Calculated properties

crystal & symmetry & system & functional & avg. 1NN radial relaxation around the defect (+ outward, − inward) [angstrom] & displacement d_max of the most displaced host atom [angstrom] \\
\hline
SnSiGe2 & R3m, No. 160 & neutral missing tin atom, 28-atom cell & DFT (PBE) & -0.469 & 0.663 \\
RuAl2B6 & R-3m, No. 166 & neutral missing boron atom, 36-atom cell & DFT (PBE) & 0.076 & 0.635 \\
AlSb (aluminum antimonide) & - & neutral missing aluminum atom, 32-atom cell & DFT-LDA & -0.394 & 0.394 \\
L10 PtPd & - & neutral missing palladium atom, under -0.5% of biaxial strain in the (001) plane, 32-atom cell & DFT (PBEsol) & -0.056 & 0.082 \\
SbSeI (antimony selenoiodide) & Pnma, No. 62 & neutral missing iodine atom, 24-atom cell & PBE+D3(BJ) & -0.140 & 0.207 \\
SnSiO4 & Cmmm, No. 65 & neutral missing tin atom, 24-atom cell & DFT (PBEsol) & 0.112 & 0.361 \\
Ge5SiN8 & I-4, No. 82 & neutral missing nitrogen atom (next to 3 Ge), 28-atom cell & r2SCAN meta-GGA & -0.100 & 0.199 \\
HfSn3S8 & R-3m & neutral S vacancy (next to 1 Hf and 2 Sn), 24-atom cell & DFT (PBE) & 0.160 & 0.522 \\
w-boron nitride & P63mc, No. 186 & neutral missing nitrogen atom, 48-atom cell & r2SCAN meta-GGA & 0.023 & 0.109 \\
TaNb3C4 & P-6m2 & neutral Ta vacancy, 32-atom cell & DFT (PBEsol) & 0.048 & 0.101 \\
Ge3Si & C2/m, No. 12 & neutral missing silicon atom, under +1% of biaxial strain in the (11-20) plane, 32-atom cell & DFT-LDA & -0.165 & 0.450 \\
Y2TaNbO8 & P2 & neutral Nb-on-Y antisite (site 2 of 2), 24-atom cell & DFT (PBE) & -0.030 & 0.312 \\
YScN2 & P3m1, No. 156 & neutral missing nitrogen atom (site 1 of 6), 36-atom cell & DFT (PBEsol) & 0.112 & 0.143 \\
LiNiAl2 & Fm-3m, No. 225 & neutral missing nickel atom, 32-atom cell & DFT (PBE) & 0.013 & 0.031 \\
Cd3SeTe2 & C2 & neutral Te vacancy, 24-atom cell & DFT (PBEsol) & -0.162 & 1.200 \\
BaTiTe2H2 & Pmm2, No. 25 & neutral missing hydrogen atom (2-fold site), under +0.75% of biaxial strain in the (100) plane (on the ordered crystal's own axes), 24-atom cell & DFT (PBE) & 0.310 & 0.312 \\
Ga3AlO6 & R3, No. 146 & neutral missing gallium atom (site 2 of 3), 40-atom cell & r2SCAN meta-GGA & 0.148 & 0.335 \\
ZnTe (zinc telluride) & - & neutral antisite tellurium on the zinc sublattice, 32-atom cell & r2SCAN meta-GGA & 0.314 & 0.420 \\
Sn3GeO8 & R-3, No. 148 & neutral missing oxygen atom (next to 1 Ge and 2 Sn), 24-atom cell & r2SCAN meta-GGA & -0.052 & 0.406 \\
Th2N2Se & I4/mmm, No. 139 & neutral missing nitrogen atom, 25-atom cell & r2SCAN meta-GGA & 0.087 & 0.091 \\
GaSb (gallium antimonide) & - & neutral missing antimony atom, 32-atom cell & r2SCAN meta-GGA & -0.665 & 0.665 \\
TaSiC2 & P3m1 & neutral Si vacancy (site 1 of 2), under +1.5% of biaxial strain in the (0001) plane (on the ordered crystal's own axes), 32-atom cell & DFT (PBE) & 0.224 & 0.269 \\
SnSi5Ge6 & Pm, No. 6 & neutral missing germanium atom (site 5 of 6), 24-atom cell & DFT (PBE) & -0.159 & 0.280 \\
Pb3Si2C & I-4m2, No. 119 & neutral missing lead atom (next to 4 Si), 30-atom cell & r2SCAN meta-GGA & -1.128 & 1.205 \\